Computed values

With ωB97X-D3(BJ), we obtain for the gas-phase abstraction Nb((CH3)3CN)(N(CH3)2)3 + H → Nb((CH3)3CN)(CH3NCH2)(N(CH3)2)2 + H2 a molar reaction entropy Δ_rS at T = 298 K and p = 1 bar of 41.5 J/(mol K) and a ZPE correction to ΔH_rxn of -12.0 kJ/mol.
Calculations on diffusion of the Al vacancy along the coincidence interface of Al3Sc(111) with N-terminated TiN(111) (1:4 lattice match, 0° rotation, strains of -3.4% and -3.4% in TiN) with RPBE (remark: the same calculation in r2SCAN missed its lab check; an idealized interface) yield a migration energy barrier in the [101̄] direction of 1.16 eV, a migration energy barrier in the [1̄21̄] direction of 1.16 eV, a migration barrier along the easiest direction, referenced to bulk of 0.25 eV and a migration barrier in the easiest direction minus the bulk's, plus the segregation energy of -0.21 eV.
Calculations on a Ga atom (bonded to 5 O; 3.71 Å from the defect) at interstitial H (charge -1; as H on metal; nearest metals Ga at 1.5 Å, Ga at 3.0 Å, Ga at 3.1 Å, Ga at 3.1 Å and Ga at 3.2 Å) in amorphous Ga₂O₃ (a-Ga₂O₃) with HSE06 on r²SCAN geometries (remark: such values missed their lab check; a learned potential made the glass; usually not the lowest form at this charge) yield a C_Q(⁷¹Ga) of 14.3 MHz.
With HSE06 on r²SCAN geometries, we obtain for a Ga atom (neighbours O at 1.84, 1.86, 1.87 and 1.97 Å; nearest metal Zn at 2.90 Å; 1.86 Å from the defect) at an O vacancy (charge +1; the missing O was bonded to 2 In, 1 Ga and 1 Zn; nearest metals Ga at 1.9 Å, Zn at 2.0 Å, In at 2.2 Å, In at 2.3 Å and In at 3.7 Å) in a-InGaZnO₄ cooled at a rate of 270 × 10¹² K/s (remark: not checked against measurements; a learned potential made the glass; it may ionize in a larger cell; this method's Ga and In couplings were 30 to 70% too small in two measured radicals; the isotropic part lacks core polarization; this form is never the stable one in HSE06) an isotropic hyperfine coupling a_iso of gallium-69 of 227 MHz, a principal ⁶⁹Ga hyperfine coupling constant of smallest magnitude of 217 MHz, a ⁶⁹Ga HFC tensor principal value of intermediate magnitude of 218 MHz and a largest-magnitude principal component of the gallium-69 hyperfine interaction of 245 MHz.
Calculations on O-deficient site (V_O) with added S close to the a-Al₂O₃/a-InGaZnO₄ interface (d_int = 0.6 Å (in a-Al₂O₃, from interface #1)) with HSE (remark: one site in one model; this method missed its lab check) yield an isotropic S-33 hyperfine coupling constant of the atom with the largest spin density, charge state +1 of 15.5 MHz.
Calculations on the reaction Ru(dmpd)2 → C14H21Ru* + H* (by C-H scission; Ru(dmpd)2 = bis(2,4-dimethylpentadienyl)ruthenium) at a full inhibitor layer of acetic acid (bound by AcOH → C2H3O2* + ½ H2; 7.6 per nm²) on bare ruthenium(0001) (1.57 nm² supercell) with optB88-vdW//r²SCAN+rVV10 (remark: not checked against measurements; from a constrained structure, not a true saddle; the inhibitors move aside, over an unknown barrier) yield an E_TS relative to the separated reactants of 4.10 eV, a reaction barrier from the adsorbed state of 4.76 eV and an E_TS(inhibited) − E_TS(uninhibited), each at its best site of 6.70 eV.
With rev-vdW-DF2, we obtain for the elementary step CHCC* + * → CHC* + C* on Mo(111) a transition-state C–C bond length for the bond being broken of 2.00 Å, an absolute value of the transition-state imaginary frequency, frozen slab of 311 cm-1, a net QTAIM charge on the adsorbate in the transition state of -1.98 e and a ZPE difference between transition state and initial state of -0.04 eV.
With HSE06 on r²SCAN geometries, we obtain for a Zn atom (bonded to 4 O; 2.76 Å from the defect) at interstitial H (charge -1; as H on metal; nearest metals In at 2.0 Å, In at 2.0 Å, Zn at 2.8 Å, In at 2.9 Å and In at 3.8 Å) in amorphous In-Zn-O with In:Zn = 1:1 (remark: such values missed their lab check; a learned potential made the glass; usually not the lowest form at this charge) a ⁶⁷Zn quadrupole coupling C_Q (eQV_zz/h) of -21.2 MHz.
Calculations on the etch step (*Ge)2(*SiH)SiF + HF(g) + H2O(g) → (*Ge)2SiF2 + *SiH2 + H2O(g) (HF breaking the Si-Si dimer bond, with H2O as the proton's relay; Ge in place of two of the site's Si neighbours) on Si(100)-(2×1):H with one H on each dimer atom (1.18 nm² surface cell) with HSE06-D3(BJ)//r²SCAN+rVV10 (remark: r2SCAN+rVV10 missed its lab check on barriers) yield an energy barrier from the adsorbed state of 1.09 eV, a transition state energy with respect to the separated reactants of 0.36 eV and a reverse activation barrier relative to the adsorbed products of 1.94 eV.
With r²SCAN+rVV10, we obtain for a shorted capacitor of tetragonal (P4mm) BaTiO3 (001) between Pt(001) electrodes (17 cation planes thick, ending in TiO2, at -3% biaxial strain, fcc Pt strained to fit the film, abrupt single-domain model) (remark: not checked against measurements; a band edge is near the Fermi level in r2SCAN+rVV10, so carriers may spill into the film) a normalized out-of-plane polarization P/P_bulk in the middle of the film of 93 %.
Calculations on an overlayer of N atoms on HfSi(210) (Si termination, b < c < a) (surface cell area 1.07 nm²) with r²SCAN+rVV10//rev-vdW-DF2 (remark: not checked against measurements; the surface itself rearranges; lies above a mixture of thinner and denser layers in rev-vdW-DF2) yield a mean formation energy per adsorbate at 9.4 per nm², against N₂(g) of -1.27 eV.
Calculations on the etch step *AsH + HF(g) → F (on 2 Ga) + *AsH-H (HF splitting its H-F bond) on GaAs(100)-(2×2), ending in As dimers with one H each (1.28 nm² surface cell) with r²SCAN+rVV10 (remark: not checked against measurements) yield an energy barrier from the adsorbed state of 0.87 eV, a transition state energy with respect to the separated reactants of 0.55 eV and a reverse barrier of 0.80 eV.
With RPBE//r²SCAN+rVV10, we obtain for the etch step (*O)GeF3 + HCl(g) → *OH + GeClF3(g) (HCl breaking the last Ge-O back bond; once the site has reacted with 2 HF; Ge in place of the reacting Si atom; the site also has a dative bond to *OH) on (101)-oriented α-cristobalite SiO₂ with 4.9 single surface silanol groups per square nanometer (1.63 nm² surface cell) (remark: not checked against measurements; a better way to the gas may need less) an energy required to desorb the volatile reaction product of -0.04 eV.
With transition-state theory on r²SCAN+rVV10, we obtain for the reaction pyridine → C5H4N* + H* (by C-H scission, with the H going to the surface's N) on clean TiN(100) surface (1.16 nm² supercell, gas pressure 10 Pa) (remark: this method missed its lab check on sticking probabilities; its electronic state is in doubt; the product can fall back, so it assumes a further step that takes 1 s; with estimated vibrations) a log10(net TOF / s⁻¹) at 150 °C, without competing reactions of -12.4, a log10(net TOF / s⁻¹) at 250 °C, without competing reactions of -11.1, a log10(net TOF / s⁻¹) at 350 °C, without competing reactions of -11.3 and a log10(net TOF / s⁻¹) at 450 °C, without competing reactions of -11.5.
With PW6B95-D3(BJ)//ωB97X-D3(BJ), we obtain for WCl₆ + (CH₃)₂NNH₂ → W(CH₃N(CH₃)NH)Cl₅ + HCl (protonolysis, gas phase) (remark: the same calculation in ωB97M-V missed its lab check on transition metals' reaction enthalpies) a Δ_rH(298 K) of -59.7 kJ/mol.
Calculations on reacted Zr(NMe2)4 (turned into C8H25N4Zr (with H from the slab, on Hf and O)) on amorphous HfO₂ with a surface OH density of 6.7 nm⁻² (θ = 0.84 nm⁻²) with r²SCAN on r²SCAN+rVV10 geometries (remark: one small patch, and a learned potential made the glass; other products may be lower) yield a ΔE_vac relative to the adsorbate-free surface of -0.56 eV.
Calculations on the gas-phase reaction Al(NEt2)3 → Al(NEt2)2 + NEt2 with a collision-limit estimate on r²SCAN-D4//PBE0-D3(BJ) (remark: not checked against measurements) yield a log10 of the upper limit to the high-pressure-limit rate constant (s⁻¹) at 200 °C of -17.7, a log10 of the upper limit to the high-pressure-limit rate constant (s⁻¹) at 300 °C of -11.0 and a log10 of the upper limit to the high-pressure-limit rate constant (s⁻¹) at 400 °C of -6.2.
With ωB97X-D3(BJ), we obtain for gaseous TiCl2Br⁺ (singlet, cation of: bromodichlorotitanium) a Ti–Cl interatomic distance (central atom to ligand) of 2.097 Å, a Ti–Br distance of 2.235 Å, a Br–Ti–Cl valence angle of 112 ° and an angle subtended at Ti by two Cl atoms of 113 °.
Calculations on a free-standing (112̄0) slab, 1.78 nm thick, of hexagonal osmium (space group P6₃/mmc) (13-layer slab at 300 K, current in the [11̄00] direction) with PBEsol + non-self-consistent spin-orbit coupling on rescaled r²SCAN geometries (remark: not checked against measurements; the relaxation wasn't fully converged; functionals differ widely on its moments) yield a ballistic Landauer conductance per unit width at μ − E_F = -0.2 eV of 11.4 G₀/nm, a ballistic Landauer conductance per unit width at μ − E_F = -0.1 eV of 11.7 G₀/nm, a ballistic Landauer conductance per unit width at μ − E_F = +0.1 eV of 11.2 G₀/nm and a ballistic Landauer conductance per unit width at μ − E_F = +0.2 eV of 11.4 G₀/nm.
With r²SCAN+rVV10, we obtain for the reaction [C5H7O2]* + HfCp(NMe2)3 → NMe2* + [C5H7O2]Hf(C5H5)(NMe2)2* (HfCp(NMe2)3 = (cyclopentadienyl)tris(dimethylamido)hafnium) at a full inhibitor layer of acetylacetone (enol) (bound by Hacac → C5H7O2* + ½ H2; 2.7 per nm²), less one molecule per cell, on bare Cu(111) (1.48 nm² cell) (remark: not checked against measurements; a product has no bond to the surface, and might desorb) an E(adsorbed products) − E(separated reactants) of -1.59 eV.
Calculations on the anatase modification of TiO₂ ((100) film at -3% biaxial strain, space group Imma, the ideal anatase cell's axes) with GGA-PBEsol (remark: not checked against measurements; its symmetry isn't settled) yield a unit-cell dimension a of 3.863 Å, a unit-cell dimension b of 3.657 Å, a c-axis length of 9.266 Å and a volume per formula unit of 32.72 Å^3.
With r²SCAN-D4/SMD//B3LYP-D4 with 12 explicit outer waters, we obtain for the single-electron reduction of the [Ti(OH)₃(H₂O)₃]⁺ cation to its neutral form in water (remark: the method's mean absolute error on like measurements is 0.30 V) an E° vs SHE of -0.98 V.
Calculations on the gas-phase dissociative electron attachment e⁻ + Cu(NH2)(acac) → Cu(NH2) + acac⁻ (acac: acetylacetonato) with B2GP-PLYP-D3(BJ)//ωB97X-D3(BJ) (remark: not checked against measurements; the double hybrid and the other functionals disagree) yield an E_th (thermochemical, 0 K) of -0.16 eV.
With rev-vdW-DF2//r²SCAN+rVV10, we obtain for the reaction RuCp2 → Ru(C5H5)* + C5H5* (RuCp2 = bis(cyclopentadienyl)ruthenium) on hydroxylated m-ZrO₂(1̄11) slab carrying 4.5 bridging OH per nm² (1.33 nm² supercell) (remark: r2SCAN+rVV10 missed its lab check on barriers; the saddle may be that of another motion) a reaction barrier from the adsorbed state of 2.27 eV and an E_TS relative to the separated reactants of 1.56 eV.
With transition-state theory on r²SCAN+rVV10, we obtain for one CO2 molecule in porous OSG (SiCOH) with CH3/Si = 2/3 (Si₂₇C₁₈O₄₅H₅₄ cell) (at the bottleneck of one simulation cell, centered 2.68 Å from the nearest atom of the unperturbed glass, shortest guest–host contact C···H 2.72 Å) (remark: not checked against measurements; the glass is a bond-switching model; a lower path may be missing; uncertain by an order of magnitude or more; a real film may be far more permeable) a log10 of that cell's dilute-gas permeability in mol/(m s Pa) at 200 °C of -11.9 and a log10 of that cell's dilute-gas permeability in mol/(m s Pa) at 400 °C of -12.4.
Calculations on the gas-phase dissociative electron attachment e⁻ + PH(tBu) → PH + tBu⁻ with ωB97M-V//ωB97X-D3(BJ) (remark: not checked against measurements) yield an E_th (thermochemical, 0 K) of 2.75 eV.
Calculations on an adlayer of atomic Si on Ru/Si-terminated CsCl-type RuSi(110) (surface cell area 0.97 nm²) with optB88-vdW//rev-vdW-DF2 (remark: not checked against measurements; lies above a mixture of thinner and denser layers in rev-vdW-DF2) yield an average formation energy per adsorbate at a coverage of 4.1 nm⁻², relative to gas-phase SiH₄ and H₂ of -0.16 eV, an average formation energy per adsorbate at a coverage of 6.2 nm⁻², relative to gas-phase SiH₄ and H₂ of -0.16 eV and an average formation energy per adsorbate at a coverage of 8.2 nm⁻², relative to gas-phase SiH₄ and H₂ of -0.19 eV.
Calculations on a Hf substitutional (Hf_Rh) in cubic rhodium (space group Fm3̄m) with r²SCAN (remark: not checked against measurements) yield a dissolution energy of Hf, referenced to bulk Hf of -2.61 eV.
With r²SCAN+rVV10, we obtain for wurtzite-type Al₀.₇₅Sc₀.₂₅N doped with calcium on 4.17% of the cation sites and oxygen on 4.17% of the anion sites (zero pressure, one Al₃₄Sc₁₂Ca₂N₄₆O₂ SQS) a longitudinal wave velocity along the c axis at constant electric displacement of 9.15 km s⁻¹.
With harmonic transition-state theory on RPBE//rev-vdW-DF2, we obtain for the elementary step CH₃F* → CH₃* + F* on the Al-terminated (110) surface of γ-TiAl (remark: may include the slab's own magnetism; the program warned about an electronic state) a log₁₀ of the forward rate constant k_f (s⁻¹) at 200 °C of 8.2, a log₁₀ of the forward rate constant k_f (s⁻¹) at 300 °C of 9.1, a log₁₀ of the forward rate constant k_f (s⁻¹) at 400 °C of 9.7, a common logarithm of the rate constant of the back reaction in s⁻¹ per site, at 300 °C and unit coverages of -5.5 and a reactive sticking coefficient at 300 °C (log10) of -6.2.
With LAK on r²SCAN geometries, we obtain for an O atom (bonded to 3 In at 2.12 to 2.21 Å) in a-InGaZnO (In:Ga:Zn = 4:2:3) (defect-free, melt-quenched sample 6) (remark: such values missed their lab check; a learned potential made the glass) a ¹⁷O quadrupolar coupling constant C_Q of 3.74 MHz.
With r²SCAN+rVV10, we obtain for the reaction Si-H + CH3OH → Si-OCH3 + H2 of one molecule with one Si-H bond in amorphous Si₃₆N₂₂C₂₈H₅₄ (SiCN:H, [H] = 39 at.%) (at one 1.49 Å bond picked for a low product, with the attacked Si bonded to 1 H, 1 N and 2 C, and the leaving H to 1 Si, in the product) (remark: the glass is a bond-switching model) a Bader charge on Si at the site of attack of 2.98 e and a partial charge (Bader) on the molecule's O of -1.39 e.